At the G0W0@ωB97X-D3(BJ)//ωB97X-D3(BJ) level, gaseous Ta(iPr)Cl4 (name: tetrachloro(isopropyl)tantalum) (remark: not checked against measurements) shows an ionisation energy of occupied level 13, counted from the highest, degenerate levels grouped of 14.6 eV, an ionisation energy of occupied level 14, counted from the highest, degenerate levels grouped of 15.6 eV, an ionisation energy of occupied level 15, counted from the highest, degenerate levels grouped of 16.1 eV, an ionisation energy of occupied level 16, counted from the highest, degenerate levels grouped of 19.6 eV, an ionisation energy of occupied level 17, counted from the highest, degenerate levels grouped of 22.8 eV and an ionisation energy of occupied level 18, counted from the highest, degenerate levels grouped of 24.5 eV. At the LAK ΔSCF on r2SCAN geometries level, a Zn atom (neighbours O at 1.92, 2.00, 2.04 and 2.12 Å; nearest metal Ga at 3.08 Å; 2.84 Å from the defect) at interstitial H (charge +1; as a hydroxyl; nearest metals Ga at 2.3 Å, Zn at 2.4 Å, Zn at 2.8 Å, Ga at 3.0 Å and Ga at 3.3 Å) in amorphous Ga-Zn-O with Ga:Zn = 5:1 (remark: not checked against measurements; a learned potential made the glass; without the cell's charged background, about 0.2 eV higher per unit of positive charge) shows a Zn 2p XPS binding energy shift vs. the mean over Zn atoms in the defect-free film of 0.66 eV. At the r2SCAN-D4/SMD//B3LYP-D4 level, the aqueous Ti(OH)₃-OTi(OH)₃ + HF₂⁻ reaction (Ti–O cleavage, TiO₂ cluster model) (4 additional explicit water molecules, 1 M etchant, pathway in which the metal first binds the incoming group) (remark: this method missed its lab check; includes the metal's uptake of water; the metal may hold too few waters; forms with a further bridge, which can be much lower, were left out) shows a G_rel of the product complex (25 °C, reference: infinitely separated reactants) of -35.1 kJ/mol. According to HSE06 on r2SCAN geometries, an O atom (bonded to 4 In; 3.16 Å from the defect) at an O vacancy holding two H (charge +2; as one H on metal and a hydroxyl; the missing O was bonded to 4 In; nearest metals In at 2.1 Å, In at 2.2 Å, In at 2.5 Å, In at 2.6 Å and Ga at 3.6 Å) in amorphous In-Ga-O with In:Ga = 2:1 (remark: such values missed their lab check; a learned potential made the glass) has a ¹⁷O quadrupolar coupling constant C_Q of 3.04 MHz. According to HSE06, the B_Si–F_O pair in zircon-type HfSiO₄ (charge +1, spin 1/2, about Cs symmetry, nucleus: Si with 4 O at 1.62 to 1.63 Å, 3.2 Å from the atom with the most spin) (remark: the isotropic part lacks core polarization) has a ²⁹Si principal hyperfine coupling constant (smallest in magnitude) of 0.69 MHz, a median-magnitude eigenvalue of A(²⁹Si) of 1.66 MHz and a largest-magnitude principal component of A(²⁹Si) of 1.78 MHz. At the transition-state theory on r2SCAN+rVV10 level, the reaction Te-O + H2O → Te-OH + H-O of one molecule with one Te-O bond in amorphous-phase TeO₂ (attack on the Te of an TeO4 unit at one 2.11 Å bond chosen for a low saddle point, leaving O shared by 2 Te with a bridging angle of 125°) (remark: not checked against measurements; a learned potential made the glass; other bonds change too; no tunnelling or back reaction) shows a pre-exponential factor including the ZPE term at 900 °C (log10 of the value in s⁻¹) of 13.4. According to r2SCAN, the Coᵢ defect in t-HfO₂ (remark: this charge state isn't settled) has a Q_Bader(Co), q = +7 of 1.70 e, a Q_Bader(Co), q = +6 of 1.57 e, a Q_Bader(Co), q = +5 of 1.36 e, a Q_Bader(Co), q = +3 of 1.36 e, a Q_Bader(Co), q = +2 of 1.22 e and a Q_Bader(Co), q = +1 of 0.83 e. At the LAK on r2SCAN geometries level, an O atom (bonded to 1 In, 1 Ga and 2 Zn; 3.21 Å from the defect) at an O vacancy with one H 2.2 Å away (charge -1; as H on metal; the missing O was bonded to 2 In and 2 Ga; the metals nearest to the vacant site are In at 1.5 Å, Zn at 1.7 Å, In at 2.3 Å, Ga at 2.8 Å and Ga at 3.7 Å) in In-Ga-Zn oxide (amorphous, 4:2:3 metal atomic ratio) (remark: such values missed their lab check; a learned potential made the glass; metals trap two of the electrons, and in HSE06 such forms are almost never as stable as charge +1) shows a ¹⁷O quadrupolar coupling constant C_Q of 3.29 MHz. At the LC-ωPBE level, a •Si≡O_3 centre near the Si(001)/SiO₂ interface (model 4) (3.3 Å into the amorphous SiO2 from interface 1, total charge 0, reaction: Si• + H2O → Si-OH + H) (remark: one path at one site in one model; the bonds that change differ from those named; a higher saddle may be missing; only one step of a longer route, starting from an intermediate; not checked against measurements) shows a transition-state energy relative to the isolated neutral dangling bond and gas-phase H₂O of 0.49 eV. According to PBEsol, rs-MgO (16-f.u. supercell, 8 Mg replaced with Zn) (single stress-free SQS, space group P1, pseudocubic axes a ≤ b ≤ c, single-domain response at 0 K and constant strain) (remark: not checked against measurements; r2SCAN+rVV10 misses the rise in permittivity seen in real (Be,Mg)O films) has an εr along c between E = −1 and +1 MV/cm of 16.3, a field-induced polarization at 1 MV/cm along the c axis of 1.36 μC/cm² and a stored energy density U under an electric field of 1 MV/cm along c of 0.68 J/cm³. At the LAK on r2SCAN geometries level, an O atom (bonded to 2 In and 2 Zn at 1.91 to 2.24 Å) in amorphous In-Zn-O with In:Zn = 2:1 (undefected host, quenched structure no. 7) (remark: such values missed their lab check; a learned potential made the glass) shows a ¹⁷O quadrupolar coupling constant C_Q of 2.24 MHz. At the r2SCAN ΔSCF on r2SCAN+rVV10 geometries level, a surface Ti atom (bonded to 5 O, and to F of the adsorbate; 0.8 Å below the adsorbate-free surface's top heavy atom; one of 2 alike) beside intact adsorbed hexafluorobutadiene on bare anatase TiO2(101) (coverage 0.86 per nm²) (remark: its lab check passed, but had no case like this; at best metastable, as a reacted form is lower; less sure, as electrons probably drifted into a level that the hole pulls down; less sure for a transition metal in a compound) shows a ΔBE(Ti 2p3/2) vs. the substrate peak of -0.09 eV and a Ti 2p3/2 core-level shift from the substrate line (final-state part only) of 0.22 eV. According to rev-vdW-DF2, the reaction Ir(EtCp)(chd)* → Ir(EtCp)* + chd* on Ir(211) precovered with 7.7 NH per nm² (1.82 nm² cell, chd: 1,3-cyclohexadiene) (remark: the barrier may be too high, as the path starts above the reactants' lowest state) has an Ir–C distance in the transition state, breaking bond of 3.10 angstrom, an imaginary frequency of the transition state (magnitude, rigid slab) of 34 cm^-1, a q_Bader(ads) at the TS of -0.46 e and an E_ZPE(TS) − E_ZPE(IS) of -0.07 eV. At the HSE06 ΔSCF on r2SCAN+rVV10 geometries level, a Zn atom (in C2H5Zn; bonded to C, and to 3 O of the surface) of the adsorbed product of the step O-H* + ZnEt2 → O-ZnEt* + C2H6 on (0001)-oriented hexagonal La₂O₃ with a hydroxylated surface carrying 10.0 OH sites per nm² (adsorption density 0.83 nm⁻²) (remark: its lab check passed, but had no case like this; one of several forms of this termination; the surface is metastable, as it has a lower form; its calibration, in a metal, may not carry over; the product may have lower forms; a little less sure, as it converged slowly) shows an EB(Zn 2p3/2) (adsorbate-free surface E_vac = 0, calibrated to one experimental line) of 1024.98 eV. At the HSE06 level, In on Sn's site next to N on O's site in rutile SnO2 (P42/mnm) (charge +3, spin 1/2, about C1 symmetry, nucleus: In with 4 O at 1.97 to 2.23 Å and 1 N at 2.29 Å, part of the defect, 2.29 Å from the atom with the most spin) (remark: the isotropic part lacks core polarization) shows an A(¹¹⁵In) principal value (smallest in magnitude) of 34.0 MHz, a ¹¹⁵In A-tensor principal component (middle in magnitude) of 34.7 MHz and a largest-magnitude principal value of the ¹¹⁵In hyperfine tensor of 93.3 MHz. At the rev-vdW-DF2 with HSE06 band edges level, the K_Pb defect in orthorhombic PbZrO₃ (at the 4h Wyckoff position, 8-fold O coordination averaging 2.73 Å, pure elements as reservoirs) (remark: not checked against measurements) shows a formation energy with the Fermi level at midgap of -1.58 eV and a preferred defect charge q with the electron chemical potential at mid-gap of -1 e. At the ωB97M-V/SMD//B3LYP-D4 level, the aqueous cleavage of the Sn-O bond of Sn(CH3)2(OH)-OSn(OH)2CH3 (a cluster model of a tin-oxo resist) by H2O2 (keeping its O-O bond) (3 further explicit waters, etchant at 1 mol/L, a path on which the metal first binds the new group) (remark: this method missed its lab check; rough, as its top isn't a saddle; the metal has fewer neighbors than in many solids, so may react far more easily than its film; the metal may hold too few waters; ωB97M-V's barriers on metals are below measured ones; forms with a further bridge, which can be much lower, were left out) shows a ΔE‡_elec(gas) contribution to ΔG‡ (25 °C) of 20.9 kJ/mol, a continuum solvation contribution to the Gibbs energy of activation at 25 °C of 3.9 kJ/mol, a ZPE part of the Gibbs barrier (25 °C) of -2.1 kJ/mol, a ΔH‡_thermal (25 °C, excl. ZPE) of -0.8 kJ/mol and an activation entropy term −TΔS‡ at 25 °C of 0.2 kJ/mol. According to RPBE//rev-vdW-DF2, the reaction Cu(hfac)(cod)(g) + 1/2 [AlCl3]2(g) + 10 H2(g) → CuAl(s) + cod(g) + CH3CCH(g) + C2H4(g) + 3 HCl(g) + 2 H2O(g) + 6 HF(g) (cod: 1,5-cyclooctadiene, hfac: hexafluoroacetylacetonate) (remark: this method missed its lab check, putting depositions too far uphill) has a reaction energy (electronic) of -1.28 eV, a ΔrG at 200 °C, pi = 1 bar for every gas of -3.17 eV, a ΔrG at 300 °C, pi = 1 bar for every gas of -3.78 eV and a ΔrG at 400 °C, pi = 1 bar for every gas of -4.36 eV. At the RPBE level, diffusion of the N self-interstitial along the (10-11) twin boundary in WC-type TaN (remark: not checked against measurements) shows an E_segr vs the same defect in bulk TaN (<0 = bound) of -3.58 eV. According to r2SCAN+rVV10, rock salt GaN with Be on 12.5% of the cation sites and Si on 12.5% of the cation sites (stress-free, one quasi-random Ga36Be6Si6N48 cell) (remark: not checked against measurements) has a unit-cell dimension a of 4.161 angstrom. At the rev-vdW-DF2 level, SiH2(NHtBu)2 adsorbed on bare Pt(111) (coverage 0.60 per nm², reacted: split into SiC8H20N2 (on Pt) and 2 × H (on Pt), 2 Si-H bonds opened) (remark: the same calculation in r2SCAN+rVV10 missed its lab check; other products may be lower) shows a reactive adsorption energy relative to the gas-phase molecule (negative = exothermic) of -4.17 eV. According to harmonic transition-state theory on RPBE//rev-vdW-DF2, the reaction Ru(EtCp)2* → Ru(EtCp)* + (EtCp)* on Ru(0001) precovered with 7.5 CO per nm² (surface cell area 1.59 nm²) (remark: any barrier to entering the layer is left out; DFT didn't follow the whole path; may be too fast, as any rise to the separated fragments isn't counted) has a log10 of the reactive uptake coefficient at 300 °C, excluding site blocking by the layer of -32.6. At the r2SCAN+rVV10 level, a Zr atom (bonded to 4 Cl, and to 2 O of the surface) of intact adsorbed ZrCl4 on AlN(10-10) with one OH adsorbed at each top-layer Al site and one H at each top-layer N site (adsorption density 1.08 nm⁻²) (remark: the surface is metastable, as it has a lower form) shows a length of the shortest zirconium–chlorine bond of 2.36 angstrom, a longest Zr–Cl bond of 2.51 angstrom, a Zr–O(surf) bond length of 2.26 angstrom and a height above the topmost non-hydrogen atom of the adsorbate-free surface of 1.7 angstrom. At the r2SCAN on HSE06 geometries level, the Pd_Si defect in 4H-SiC (4H polytype, charge +1, spin 1/2, on the hexagonal site of Si, about C3v symmetry, nucleus: C with 4 Si at 1.88 to 1.89 Å, 2.95 Å from the atom with the most spin, mean of 3 alike) shows a spin-up minus spin-down electron count in the atom's Voronoi cell of 0.025 electrons.